First-principles data

When CrLaLi3N3 (R-3) is calculated with r2SCAN, the formation energy per atom is -0.89 eV atom⁻¹.